Relaxed structures from a DFT study of Tl on Si's site at the perfect screw dislocation in Si (Fd-3m)

They can include metastable forms and reference structures, such as a clean host or a free molecule. Learned potentials proposed many of the starting structures, and made any amorphous part.

The defect in the dipole's cell (Si575Tl, charge -1), relaxed in r2SCAN:
576
Lattice="20.3435 -18.8596 1.9249 19.8426 18.8596 -1.9245 0 0 15.3992" pbc="T T T"
Si 28.888 9.813 -0.956
Si 13.287 8.967 -0.688
Si 26.655 9.071 -0.733
Si 13.279 6.612 -0.624
Si 15.506 9.772 -0.551
Si 24.413 13.005 -0.574
Si 17.763 5.876 -0.459
Si 24.438 5.925 -0.531
Si 19.973 9.038 -0.492
Si 22.194 9.843 -0.534
Si 15.505 12.13 -0.518
Si 22.189 12.201 -0.483
Si 19.981 6.682 -0.449
Si 17.723 12.932 -0.443
Si 17.791 3.522 -0.319
Si 17.702 15.286 -0.312
Si 19.913 16.101 -0.29
Si 13.569 -0.452 0.05
Si 15.733 0.368 -0.027
Si 39.063 0.383 0.01
Si 19.852 18.451 -0.044
Si 5.596 0.441 0.081
Si 28.791 0.542 0.286
Si 24.666 -3.479 0.397
Si 13.504 -2.811 0.36
Si 5.485 2.786 0.358
Si 34.524 3.469 0.389
Si 26.88 -2.675 0.541
Si 32.307 2.648 0.512
Si 11.319 -3.703 0.643
Si 7.716 3.511 0.608
Si 11.307 -6.022 0.718
Si 7.71 5.886 0.704
Si 29.146 -6.669 0.84
Si 30.016 6.67 0.845
Si 30.02 9.029 0.919
Si 9.055 -6.688 1.043
Si 9.93 9.019 0.973
Si 9.925 6.654 1.051
Si 31.36 -5.9 1.186
Si 27.751 3.685 1.246
Si 27.764 6.004 1.171
Si 12.165 9.763 1.192
Si 25.545 9.845 1.239
Si 31.354 -3.525 1.282
Si 14.408 5.847 1.347
Si 25.546 12.209 1.301
Si 6.764 -2.666 1.379
Si 12.202 2.679 1.35
Si 16.632 6.645 1.44
Si 23.323 6.705 1.405
Si 16.627 9.001 1.39
Si 23.317 9.062 1.373
Si 18.847 9.805 1.433
Si 14.382 12.914 1.394
Si 4.546 -3.492 1.501
Si 33.585 -2.802 1.531
Si 25.566 2.795 1.53
Si 14.423 3.489 1.493
Si 21.104 5.902 1.483
Si 18.839 12.16 1.476
Si 21.057 12.965 1.466
Si 10.285 -0.549 1.602
Si 18.915 2.734 1.639
Si 21.126 3.546 1.616
Si 21.03 15.318 1.606
Si 33.475 -0.457 1.808
Si 25.499 0.436 1.84
Si 23.335 -0.382 1.919
Si 2.204 0.396 1.916
Si 12.403 0.355 1.883
Si 18.988 0.384 1.904
Si 35.7 0.36 1.909
Si 16.779 -0.429 1.955
Si 6.676 -0.341 2.028
Si 19.159 -16.125 2.179
Si 21.384 -15.335 2.225
Si 21.277 -3.548 2.21
Si 16.83 -2.781 2.186
Si 21.353 -12.995 2.338
Si 21.303 -5.904 2.347
Si 14.619 -3.589 2.291
Si 23.488 -2.724 2.255
Si 35.658 2.704 2.263
Si 4.362 3.574 2.287
Si 16.887 -12.215 2.369
Si 23.56 -12.142 2.404
Si 19.067 -6.679 2.371
Si 14.631 -5.944 2.421
Si 14.664 -13.024 2.463
Si 16.836 -9.852 2.458
Si 23.619 -9.778 2.455
Si 19.006 -9.004 2.515
Si 25.798 -6.624 2.516
Si 10.154 -2.774 2.51
Si 12.412 -9.092 2.622
Si 25.826 -8.983 2.604
Si 12.416 -6.743 2.631
Si 28.046 -3.491 2.585
Si 31.152 3.48 2.556
Si 28.032 -5.86 2.705
Si 8.812 2.869 2.655
Si 31.151 5.846 2.696
Si 28.804 0.561 2.808
Si 8.71 0.562 2.931
Si 28.889 9.827 2.9
Si 7.935 -5.869 3.035
Si 11.058 5.851 3.044
Si 32.51 -6.746 3.109
Si 28.905 2.866 3.086
Si 26.66 9.071 3.144
Si 7.947 -3.5 3.154
Si 30.252 -2.769 3.229
Si 11.06 3.485 3.183
Si 13.283 6.638 3.231
Si 26.661 6.714 3.157
Si 13.28 9 3.167
Si 24.438 5.931 3.329
Si 15.506 9.782 3.299
Si 22.191 9.835 3.312
Si 15.499 12.138 3.331
Si 24.411 12.991 3.265
Si 34.714 -3.59 3.449
Si 17.756 5.868 3.388
Si 19.976 6.675 3.397
Si 19.97 9.031 3.354
Si 22.188 12.192 3.363
Si 17.718 12.941 3.408
Si 3.398 -2.729 3.487
Si 15.562 2.7 3.474
Si 17.779 3.512 3.525
Si 24.454 3.577 3.454
Si 17.694 15.297 3.541
Si 36.926 -2.785 3.552
Si 22.244 2.768 3.563
Si 19.906 16.107 3.564
Si 26.769 -0.341 3.711
Si 3.246 -0.393 3.828
Si 36.876 -0.431 3.783
Si 15.604 0.359 3.829
Si 22.29 0.418 3.831
Si 39.083 0.385 3.834
Si 19.833 18.457 3.829
Si 13.379 -0.458 3.931
Si 20.101 -0.401 3.859
Si 5.407 0.434 3.9
Si 32.5 0.357 3.857
Si 22.505 -16.122 4.115
Si 18.033 -15.344 4.137
Si 17.94 -3.543 4.141
Si 20.161 -2.752 4.105
Si 30.382 -0.546 4.137
Si 24.636 -3.488 4.242
Si 13.489 -2.802 4.208
Si 5.473 2.794 4.211
Si 18.008 -12.986 4.274
Si 24.684 -12.929 4.33
Si 20.227 -12.175 4.256
Si 20.206 -9.812 4.337
Si 22.44 -9.018 4.341
Si 15.752 -6.724 4.337
Si 22.437 -6.659 4.298
Si 17.962 -5.888 4.272
Si 34.521 3.489 4.25
Si 13.537 -12.242 4.435
Si 15.716 -9.085 4.382
Si 24.661 -5.851 4.394
Si 26.855 -2.666 4.361
Si 32.299 2.682 4.39
Si 26.91 -12.149 4.509
Si 13.509 -9.887 4.519
Si 26.942 -9.793 4.535
Si 11.257 -3.527 4.458
Si 7.658 3.685 4.496
Si 11.264 -5.902 4.555
Si 7.67 6.004 4.571
Si 29.153 -6.684 4.696
Si 30.016 6.651 4.688
Si 29.161 -9.043 4.779
Si 9.943 9.026 4.831
Si 30.003 9.015 4.771
Si 9.049 -6.669 4.902
Si 9.923 6.667 4.898
Si 31.403 -6.019 5.021
Si 27.802 5.882 5.035
Si 31.415 -3.7 5.096
Si 27.809 3.508 5.132
Si 12.168 9.778 5.074
Si 25.526 9.869 5.087
Si 6.774 -2.699 5.198
Si 12.213 2.651 5.227
Si 14.409 5.835 5.193
Si 16.63 9 5.237
Si 23.309 9.064 5.224
Si 25.53 12.221 5.156
Si 4.556 -3.515 5.338
Si 14.431 3.474 5.345
Si 21.096 5.906 5.332
Si 16.632 6.641 5.289
Si 23.313 6.708 5.257
Si 18.851 9.805 5.28
Si 18.844 12.162 5.321
Si 14.385 12.915 5.254
Si 21.064 12.969 5.312
Si 33.599 -2.81 5.379
Si 25.578 2.785 5.381
Si 21.041 15.325 5.449
Si 8.691 0.532 5.451
Si 18.905 2.738 5.485
Si 21.117 3.552 5.463
Si 33.665 -0.451 5.69
Si 6.574 -0.374 5.732
Si 18.966 0.387 5.731
Si 25.688 0.44 5.657
Si 16.772 -0.42 5.764
Si 23.462 -0.375 5.759
Si 2.198 0.412 5.806
Si 35.83 0.363 5.767
Si 12.3 0.326 5.877
Si 19.167 -16.124 6.023
Si 21.38 -15.316 6.047
Si 16.816 -2.765 6.036
Si 14.61 -3.59 6.138
Si 21.287 -3.531 6.063
Si 23.504 -2.717 6.114
Si 35.678 2.704 6.105
Si 4.357 3.576 6.141
Si 21.35 -12.957 6.173
Si 16.884 -12.209 6.224
Si 19.088 -6.691 6.192
Si 21.311 -5.888 6.201
Si 14.662 -13.013 6.323
Si 23.57 -12.153 6.255
Si 16.874 -9.851 6.276
Si 23.562 -9.795 6.284
Si 19.102 -9.052 6.252
Si 14.627 -5.946 6.263
Si 25.794 -9.017 6.421
Si 12.403 -6.731 6.435
Si 25.786 -6.654 6.358
Si 28.009 -3.502 6.406
Si 8.823 2.754 6.362
Si 31.123 3.481 6.434
Si 12.385 -9.089 6.455
Si 28.011 -5.868 6.546
Si 10.162 -2.883 6.504
Si 31.134 5.851 6.553
Si 30.361 -0.579 6.658
Si 28.872 9.814 6.744
Si 10.266 -0.577 6.781
Si 7.916 -5.864 6.894
Si 30.257 -2.885 6.934
Si 11.044 5.846 6.887
Si 32.506 -6.726 7.008
Si 7.915 -3.498 7.033
Si 11.03 3.479 7.006
Si 26.65 6.722 6.96
Si 13.295 8.966 7.011
Si 26.644 9.071 6.967
Si 28.915 2.756 7.078
Si 13.281 6.612 7.075
Si 15.512 9.773 7.148
Si 24.412 13.007 7.126
Si 17.763 5.878 7.24
Si 24.436 5.924 7.169
Si 19.973 9.04 7.208
Si 22.194 9.844 7.166
Si 15.507 12.13 7.18
Si 22.189 12.202 7.216
Si 34.711 -3.591 7.304
Si 3.418 -2.729 7.321
Si 15.576 2.718 7.334
Si 24.448 3.569 7.299
Si 19.982 6.684 7.251
Si 17.724 12.932 7.256
Si 36.92 -2.783 7.413
Si 22.236 2.765 7.403
Si 17.79 3.525 7.38
Si 17.703 15.287 7.386
Si 19.913 16.102 7.408
Si 32.395 0.323 7.561
Si 22.286 0.413 7.634
Si 3.377 -0.389 7.673
Si 13.567 -0.447 7.75
Si 20.079 -0.403 7.685
Si 26.664 -0.373 7.705
Si 36.874 -0.433 7.682
Si 15.727 0.382 7.672
Si 39.064 0.386 7.708
Si 19.853 18.452 7.653
Si 5.597 0.441 7.779
Si 22.488 -16.092 7.962
Si 18.045 -15.337 7.983
Si 17.938 -3.559 7.973
Si 20.152 -2.753 7.95
Si 28.783 0.531 7.986
Si 18.014 -12.982 8.123
Si 20.234 -12.178 8.111
Si 22.435 -6.664 8.149
Si 17.965 -5.917 8.107
Si 24.643 -3.507 8.096
Si 13.499 -2.807 8.06
Si 5.487 2.787 8.057
Si 34.527 3.472 8.089
Si 24.686 -12.927 8.195
Si 20.22 -9.821 8.156
Si 15.748 -9.083 8.216
Si 22.444 -9.022 8.199
Si 15.744 -6.724 8.184
Si 24.659 -5.865 8.242
Si 26.864 -2.697 8.238
Si 32.308 2.648 8.21
Si 13.523 -12.23 8.288
Si 13.517 -9.864 8.349
Si 11.315 -3.7 8.344
Si 7.719 3.51 8.306
Si 26.903 -12.128 8.405
Si 26.908 -9.777 8.397
Si 11.301 -6.019 8.419
Si 7.711 5.885 8.403
Si 29.146 -6.671 8.539
Si 30.012 6.668 8.545
Si 29.147 -9.035 8.619
Si 30.006 9.028 8.615
Si 9.05 -6.687 8.744
Si 9.927 6.654 8.749
Si 9.94 9.018 8.665
Si 31.36 -5.901 8.886
Si 27.749 3.683 8.945
Si 27.761 6.002 8.871
Si 12.172 9.761 8.888
Si 25.541 9.847 8.942
Si 31.352 -3.527 8.981
Si 14.409 5.849 9.049
Si 25.544 12.212 9.002
Si 6.763 -2.665 9.079
Si 12.203 2.681 9.051
Si 16.633 6.647 9.14
Si 23.323 6.706 9.106
Si 16.629 9.003 9.091
Si 23.315 9.063 9.074
Si 18.849 9.806 9.133
Si 14.383 12.911 9.093
Si 4.545 -3.49 9.201
Si 33.584 -2.803 9.23
Si 25.564 2.792 9.229
Si 14.422 3.493 9.195
Si 21.104 5.903 9.183
Si 18.84 12.161 9.176
Si 21.057 12.967 9.165
Si 10.284 -0.548 9.303
Si 18.914 2.737 9.339
Si 21.126 3.547 9.316
Si 21.029 15.32 9.305
Si 33.475 -0.459 9.508
Si 25.498 0.433 9.539
Si 16.775 -0.417 9.649
Si 23.333 -0.384 9.617
Si 2.205 0.398 9.595
Si 12.402 0.357 9.584
Si 18.987 0.387 9.604
Si 35.699 0.359 9.609
Si 6.675 -0.339 9.727
Si 19.16 -16.121 9.88
Si 21.371 -15.306 9.903
Si 21.275 -3.541 9.909
Si 16.823 -2.764 9.876
Si 21.343 -12.948 10.038
Si 19.083 -6.699 10.039
Si 14.616 -3.586 9.988
Si 23.486 -2.725 9.956
Si 35.658 2.703 9.964
Si 4.361 3.576 9.983
Si 16.882 -12.218 10.073
Si 23.564 -12.146 10.111
Si 16.871 -9.859 10.124
Si 23.563 -9.786 10.148
Si 19.099 -9.06 10.062
Si 14.627 -5.942 10.119
Si 21.304 -5.896 10.05
Si 14.658 -13.024 10.162
Si 25.79 -6.628 10.215
Si 10.152 -2.772 10.212
Si 12.392 -9.091 10.313
Si 25.788 -8.984 10.279
Si 12.412 -6.742 10.328
Si 28.039 -3.496 10.284
Si 31.152 3.479 10.255
Si 28.028 -5.864 10.403
Si 8.812 2.87 10.355
Si 31.152 5.844 10.394
Si 28.802 0.559 10.507
Si 8.709 0.563 10.631
Si 28.889 9.827 10.6
Si 7.932 -5.867 10.736
Si 11.059 5.852 10.744
Si 32.512 -6.748 10.808
Si 28.905 2.864 10.784
Si 26.66 9.071 10.845
Si 7.945 -3.498 10.855
Si 30.247 -2.773 10.927
Si 11.059 3.486 10.883
Si 13.283 6.638 10.932
Si 26.661 6.714 10.857
Si 13.281 9 10.867
Si 24.438 5.931 11.028
Si 15.507 9.781 10.999
Si 22.191 9.837 11.014
Si 15.499 12.137 11.031
Si 24.409 12.996 10.965
Si 34.713 -3.593 11.147
Si 17.757 5.869 11.088
Si 19.977 6.676 11.097
Si 19.971 9.032 11.056
Si 22.187 12.194 11.064
Si 17.718 12.94 11.108
Si 3.396 -2.721 11.183
Si 15.562 2.701 11.176
Si 17.779 3.513 11.226
Si 24.455 3.577 11.154
Si 17.694 15.296 11.241
Si 36.925 -2.789 11.251
Si 22.245 2.767 11.262
Si 19.906 16.107 11.264
Si 26.768 -0.342 11.411
Si 3.242 -0.382 11.521
Si 36.875 -0.437 11.481
Si 15.604 0.36 11.531
Si 22.29 0.418 11.53
Si 39.081 0.381 11.532
Si 19.832 18.457 11.529
Si 13.379 -0.458 11.631
Si 20.101 -0.402 11.558
Si 5.406 0.437 11.599
Si 32.498 0.354 11.556
Si 22.504 -16.121 11.786
Si 18.033 -15.345 11.839
Si 17.939 -3.543 11.808
Si 20.161 -2.753 11.805
Si 30.379 -0.55 11.835
Si 17.961 -5.886 11.941
Si 24.636 -3.488 11.943
Si 13.489 -2.802 11.908
Si 5.471 2.796 11.909
Si 18.008 -12.987 11.976
Si 24.684 -12.927 12.041
Si 20.227 -12.176 11.976
Si 20.206 -9.812 11.979
Si 15.718 -9.087 12.05
Si 15.752 -6.726 12.029
Si 22.437 -6.659 12.001
Si 34.52 3.486 11.951
Si 13.537 -12.244 12.134
Si 22.439 -9.018 12.061
Si 24.661 -5.851 12.096
Si 26.855 -2.667 12.061
Si 32.299 2.68 12.088
Si 26.911 -12.148 12.205
Si 13.51 -9.889 12.186
Si 26.941 -9.793 12.206
Si 11.258 -3.526 12.158
Si 7.656 3.687 12.194
Si 11.264 -5.902 12.254
Si 7.669 6.007 12.27
Si 29.151 -6.684 12.393
Si 30.02 6.651 12.387
Si 29.161 -9.043 12.458
Si 9.936 9.027 12.523
Si 30.017 9.015 12.464
Si 9.049 -6.669 12.601
Si 9.922 6.669 12.595
Si 31.401 -6.024 12.718
Si 27.805 5.884 12.734
Si 31.41 -3.706 12.793
Si 27.812 3.509 12.83
Si 12.163 9.778 12.77
Si 25.53 9.87 12.788
Si 6.772 -2.696 12.899
Si 12.212 2.651 12.928
Si 14.408 5.834 12.895
Si 16.628 9 12.939
Si 23.312 9.065 12.924
Si 25.531 12.223 12.854
Si 4.552 -3.507 13.038
Si 14.432 3.472 13.047
Si 21.096 5.905 13.032
Si 16.631 6.641 12.99
Si 23.314 6.708 12.957
Si 18.85 9.804 12.981
Si 18.844 12.162 13.022
Si 14.383 12.912 12.954
Si 21.064 12.97 13.013
Si 33.594 -2.821 13.077
Si 25.58 2.787 13.079
Si 8.69 0.533 13.152
Si 18.906 2.735 13.184
Si 21.117 3.551 13.163
Si 21.04 15.326 13.15
Si 33.657 -0.467 13.388
Si 6.571 -0.372 13.432
Si 18.967 0.384 13.431
Si 25.69 0.444 13.356
Si 16.776 -0.433 13.46
Si 23.464 -0.373 13.458
Si 35.819 0.341 13.465
Si 2.198 0.411 13.507
Si 12.3 0.325 13.577
Si 19.165 -16.131 13.724
Si 21.392 -15.349 13.723
Si 16.825 -2.783 13.727
Si 19.015 -8.987 13.797
Si 14.614 -3.594 13.834
Si 21.29 -3.536 13.764
Si 23.506 -2.713 13.815
Si 35.659 2.673 13.806
Si 4.356 3.575 13.84
Si 21.362 -13.009 13.866
Si 16.891 -12.207 13.928
Si 16.849 -9.844 13.943
Si 19.072 -6.662 13.859
Si 21.312 -5.893 13.905
Si 14.669 -13.013 14.023
Si 23.566 -12.149 13.962
Si 23.611 -9.786 13.983
Si 14.631 -5.949 13.96
Si 12.403 -9.091 14.144
Si 25.826 -9.017 14.099
Si 12.408 -6.733 14.131
Si 25.79 -6.651 14.059
Si 28.011 -3.498 14.106
Si 8.82 2.756 14.061
Si 31.128 3.485 14.133
Si 28.013 -5.866 14.244
Si 10.164 -2.883 14.204
Si 31.14 5.854 14.253
Si 30.36 -0.578 14.357
Si 10.266 -0.577 14.48
Si 7.917 -5.864 14.594
Si 30.258 -2.884 14.633
Si 11.041 5.848 14.586
Si 32.504 -6.727 14.707
Si 7.916 -3.498 14.733
Si 11.028 3.48 14.705
Si 26.653 6.723 14.658
Si 28.921 2.763 14.777
Si 34.709 -3.594 15.004
Si 3.416 -2.725 15.025
Si 15.579 2.708 15.034
Si 24.45 3.57 14.998
Si 36.919 -2.787 15.113
Si 22.238 2.765 15.103
Si 32.394 0.322 15.26
Si 22.287 0.412 15.334
Si 3.373 -0.383 15.38
Si 20.081 -0.407 15.384
Si 26.673 -0.357 15.404
Si 36.873 -0.438 15.381
Si 22.489 -16.097 15.663
Si 18.015 -15.37 15.683
Si 17.941 -3.571 15.674
Si 20.153 -2.758 15.65
Si 18.002 -13.031 15.821
Si 20.233 -12.357 15.801
Si 17.968 -5.927 15.808
Si 24.688 -12.928 15.895
Tl 20.23 -9.824 15.855
Si 15.758 -9.082 15.914
Si 22.613 -8.959 15.91
Si 15.746 -6.725 15.883
Si 22.478 -6.635 15.852
Si 24.682 -5.826 15.943
Si 13.53 -12.228 15.987
Si 13.529 -9.863 16.047
Si 26.904 -12.126 16.105
Si 26.915 -9.774 16.096
Si 29.149 -9.034 16.317
